Computed values

Formula	Method	Remark	Work of separation (WoS) [J m-2]
film of rock-salt niobium nitride (100) on cubic TiPtSn (100)	r2SCAN+rVV10	this method failed a lab check: work of separation	1.86